Calculated properties

* BiLaO₄Zn [P2₁/c, no. 14]: r2SCAN+rVV10 mean atomic volume 14.6 A^3/atom